Computed values

[SevenNet-0 (machine-learned potential)] ZrNbO4 (P-4m2): average volume per atom = 11.4 Å³ per atom
[PET-MAD-S 1.6 (machine-learned potential)] LaHO2 (P21/m), -1.5% biaxial strain in the (001) plane: strain energy = 2.509 meV/atom, ⟨σ∥⟩ (tension positive) = -2.027 GPa
[PBE0] ordered Hf0.5Zr0.5I2Cl2 (P2), in the HfZrBr4Cl4 lattice: calculated minimum direct band gap = 3.088 eV
[PBE+D3(BJ)] ZrPtP2Cl2 (Pm), -0.5% [100] uniaxial strain: maximum first-shell bond length around phosphorus = 2.735 Å, average transverse strain = 0.235 %
[PBEsol] GeSi4C (P3m1), (0001)-plane biaxial strain: -1%: average volume per atom = 16.8 Å³ per atom
[PBE] ordered Si2.5Ge0.5P4 (Pm): volumetric mass density = 2.645 g/cc, mean nearest-neighbour (NN) spacing = 2.253 Å, a = 9.604 Å, lattice constant b = 3.604 Å, unit-cell edge length c = 9.626 Å, β angle of the conventional unit cell = 119.7 °
[LDA] CsRbSn2Cl6 (P4/mmm) (remark: doubtful: the gap is so narrow that the bands may be inverted): hole effective mass (harmonic mean over directions) = 0.027 m₀
[PBEsol] Ba2FeNbO6 (P4/mmm): average volume per atom = 13.2 Å³ per atom
[PBE+D3(BJ)] ordered Sn0.5Si0.5O2 (I-4), (110)-plane biaxial strain: -0.5%: calculated minimum direct band gap = 3.522 eV
[PBE+D3(BJ)] ordered WSe1.5Te0.5 (Imm2): average volume per atom = 21.0 Å³ per atom
[LDA] Hf2Ti2VN5 (Imm2): magnetic moment = 0.00 μB per atom
[PBEsol] Cs2AgInCl6 double perovskite (Fm-3m), +1% uniaxial strain along [111] (remark: doubtful): ε(0) = 10.0
[PBE] PdNiSi (P-62m), (11-20)-plane biaxial strain: +1%: relative change in the (11-20) interplanar spacing = -1.158 %
[LDA] ordered Hf0.5Ti0.5N (P-6m2): density of states N(E) averaged over approximately EF ± 0.2 eV = 0.280 states/eV per atom
[SevenNet-l3i5 (machine-learned potential)] Y5LuTa2O14 (C2/m) (remark: without LO-TO splitting): highest optical phonon frequency at Γ = 902 cm^-1
[LDA] CrVS4 (P-6m2), applied [11-20]–[0001] shear of +4.5%: density of states N(E) averaged over approximately EF ± 0.2 eV = 0.506 states/eV per atom, maximum atom-resolved spin moment = 0.000 Bohr magnetons